[HSE06-D3(BJ)//r2SCAN+rVV10] amorphous Si3N4 with 4.3 NH2 and 4.3 NH per nm², reaction N-H* + Ru(tmm)(CO)3 → N-Ru(CO)3(tmm·H)* (Ru(tmm)(CO)3 = tricarbonyl(trimethylenemethane)ruthenium) at a full inhibitor layer of dichlorodimethylsilane (bound by SiMe2Cl2 + H* → SiC2H6Cl* + HCl; 2.6 per nm²), 1.16 nm² cell (remark: not checked against measurements; from a constrained structure, not a true saddle; its edge-sharing tetrahedra may be unusually reactive; one patch of a glass that a learned potential made; the slab has a lower form): apparent activation energy relative to the separated reactants = 2.15 eV, activation energy Ea referenced to the adsorbed state = 2.73 eV, TS energy on the inhibited surface relative to that on the uninhibited surface, each at its best site = 1.79 eV
[HSE06-D3(BJ)//r2SCAN+rVV10] methylated amorphous SiO2 (a model of SiOCH), with 2.8 Si-CH3 and 1.4 OH per nm², reaction O-H* + MoO2Cl2 → O-MoO2Cl* + HCl at a full inhibitor layer of (dimethylamino)trimethylsilane (bound by SiMe3(NMe2) + H* → SiC3H9* + C2H7N; 0.7 per nm²), 1.45 nm² cell (remark: not checked against measurements; one patch of a glass that a learned potential made; the slab may have a lower form): apparent activation energy relative to the separated reactants = 0.54 eV, activation energy Ea referenced to the adsorbed state = 1.20 eV, energy change of reaction from isolated reactants to adsorbed products = -0.08 eV, net reaction energy with reactants and products at infinite separation = 0.20 eV
[rev-vdW-DF2//r2SCAN+rVV10] Ru(0001) (clean surface), reaction [C3H9OSi]* + Hf(NMe2)4 → NMe2* + [C3H9OSi]Hf(NMe2)3* (Hf(NMe2)4 = tetrakis(dimethylamido)hafnium) at a full inhibitor layer of methoxytrimethylsilane (bound by SiMe3(OMe) → SiC4H11O* + ½ H2; 2.5 per nm²), 1.57 nm² surface unit cell (remark: not checked against measurements; from a constrained structure, not a true saddle): apparent activation energy relative to the separated reactants = 0.80 eV, activation energy Ea referenced to the adsorbed state = 1.41 eV
[optB88-vdW//r2SCAN+rVV10] hydroxylated m-ZrO2(-111) surface (4.5 bridging OH/nm²), reaction MoO2Cl2 → MoO2Cl* + Cl*, 1.33 nm² surface unit cell (remark: r2SCAN+rVV10 missed its lab check on barriers; other bonds change too): apparent activation energy relative to the separated reactants = -1.88 eV
[r2SCAN+rVV10] Mo(110) (clean surface), reaction MoO2Cl2 → MoO2Cl* + Cl* at a full inhibitor layer of ethanol (bound by EtOH → C2H5O* + ½ H2; 5.9 per nm²), less one molecule per cell,, 1.54 nm² surface unit cell (remark: not checked against measurements; an unconfirmed saddle; the reference layer relaxed to a lower form): apparent activation energy relative to the separated reactants = -4.46 eV, activation energy Ea referenced to the adsorbed state = 0.01 eV
[r2SCAN+rVV10] a-Al2O3 with a surface OH coverage of 7.2 per nm², reaction [C2H3O2]* + Ru(tmm)(CO)3 → [C2H3O2]Ru(tmm)(CO)2* + CO (Ru(tmm)(CO)3 = tricarbonyl(trimethylenemethane)ruthenium) at a full inhibitor layer of acetic acid (bound by AcOH + OH* → C2H3O2* + H2O; 5.4 per nm²), less one molecule per cell,, 1.11 nm² surface unit cell (remark: not checked against measurements; an unconfirmed saddle; one patch of a glass that a learned potential made; the reference layer relaxed to a lower form; the slab has a lower form): apparent activation energy relative to the separated reactants = 1.36 eV, activation energy Ea referenced to the adsorbed state = 1.92 eV
[r2SCAN on r2SCAN+rVV10 geometries] amorphous hydrogenated silicon carbonitride (a-SiCN:H) containing 39 at.% hydrogen (Si36N22C28H54 model), reaction Si-C + NH3 → Si-NH2 + H-C of one molecule with one Si-C bond, one bond of length 1.89 Å, chosen for low product energy, between the attacked Si (bound to 1 H, 1 N and 2 C) and the departing C (bound to 1 H and 3 Si, at 90°, 110° and 146° to the bond) (remark: barely checked against measurements; the glass is a bond-switching model; probably about 0.2 eV too low, to judge by coupled cluster on molecules): E(TS) − E(free molecule) − E(empty glass) = 1.67 eV, Ea (from the molecule's lowest state next to the bond) = 1.93 eV
[RPBE//r2SCAN+rVV10] pristine TiN(100), reaction triazole → C2H2N3* + H* (by N-H scission, on the surface's metal atoms; triazole = 1,2,4-triazole), 1.16 nm² surface unit cell (remark: r2SCAN+rVV10 missed its lab check on barriers): apparent activation energy relative to the separated reactants = 0.88 eV
[r2SCAN+rVV10] Cu(111) (clean surface), reaction Hf(NMe2)4 → Hf(NMe2)3* + NMe2* (Hf(NMe2)4 = tetrakis(dimethylamido)hafnium) at a full inhibitor layer of diethyl sulfide (bound by Et2S → C4H9S* + ½ H2; 2.7 per nm²), less one molecule per cell,, 1.48 nm² surface unit cell (remark: not checked against measurements; an unconfirmed saddle; the inhibitors move aside, over an unknown barrier): apparent activation energy relative to the separated reactants = -0.32 eV, activation energy Ea referenced to the adsorbed state = 0.72 eV
[RPBE//r2SCAN+rVV10] bare C54-TiSi2(001) slab, reaction Mo(cht)(CO)3 → C10H7MoO3* + H* (by C-H scission; Mo(cht)(CO)3 = tricarbonyl(cycloheptatriene)molybdenum), 1.57 nm² surface unit cell (remark: r2SCAN+rVV10 missed its lab check on barriers; a lower path may exist; other bonds change too; the slab has a lower form): apparent activation energy relative to the separated reactants = 0.86 eV, largest local barrier along the path, from an on-path minimum = 1.31 eV
[rev-vdW-DF2 on r2SCAN+rVV10 geometries] 7 at.% F-doped silica glass (SiOF) modeled as Si36F8O68, reaction Si-O + NH3 → Si-NH2 + H-O of one molecule with one Si-O bond, site selected as typical, Si–O distance 1.62 Å, first shell of 4 O for the attacked Si and 2 Si for the leaving O, Si–O–Si = 150° (remark: barely checked against measurements; the glass is a bond-switching model; probably about 0.2 eV too low, to judge by coupled cluster on molecules): E(TS) − E(free molecule) − E(empty glass) = 1.40 eV, Ea (from the molecule's lowest state next to the bond) = 1.72 eV
[r2SCAN+rVV10] a-HfO2 with a surface OH coverage of 6.7 per nm², reaction [C6H5S]* + Hf(NMe2)4 → NMe2* + [C6H5S]Hf(NMe2)3 (Hf(NMe2)4 = tetrakis(dimethylamido)hafnium) at a full inhibitor layer of benzenethiol (bound by PhSH + OH* → C6H5S* + H2O; 4.2 per nm²), 1.19 nm² surface unit cell (remark: not checked against measurements; from a constrained structure, not a true saddle; one patch of a glass that a learned potential made): apparent activation energy relative to the separated reactants = 1.49 eV, activation energy Ea referenced to the adsorbed state = 2.24 eV
[r2SCAN+rVV10] bare WC(0001), ending in W, reaction SiMe3(NMe2) → SiMe3* + NMe2* (SiMe3(NMe2) = (dimethylamino)trimethylsilane), 0.88 nm² surface unit cell (remark: this method missed its lab check on barriers; a higher saddle may lie on the way; an unconfirmed saddle): apparent activation energy relative to the separated reactants = -0.72 eV
[rev-vdW-DF2//r2SCAN+rVV10] bare W(110), reaction Hf(NMe2)4 → Hf(NMe2)3* + NMe2* (Hf(NMe2)4 = tetrakis(dimethylamido)hafnium) at a full inhibitor layer of pyrrole (bound by pyrrole → C4H4N* + ½ H2; 4.7 per nm²), 1.48 nm² cell (remark: not checked against measurements; from a constrained structure, not a true saddle): apparent activation energy relative to the separated reactants = 4.02 eV, activation energy Ea referenced to the adsorbed state = 4.93 eV, TS energy on the inhibited surface relative to that on the uninhibited surface, each at its best site = 7.03 eV
[HSE06-D3(BJ)//r2SCAN+rVV10 with a ωB97M-V cluster correction] H-passivated Si(100)-2×1 with each dimer atom bonded to one H, reaction Si-H* + TiBr4 → Si-Br* + TiHBr3, 1.18 nm² surface unit cell (remark: r2SCAN+rVV10 missed its lab check on barriers): apparent activation energy relative to the separated reactants = 0.40 eV
[optB88-vdW//r2SCAN+rVV10] hydroxylated wurtzite ZnO(0001), with 5.6 bridging OH per nm², reaction O-H* + HfCl4 → O-HfCl3* + HCl, 1.08 nm² cell (remark: r2SCAN+rVV10 missed its lab check on barriers; other bonds change too; the polar slab has an unscreened field): apparent activation energy relative to the separated reactants = -2.60 eV, largest local barrier along the path, from an on-path minimum = 1.36 eV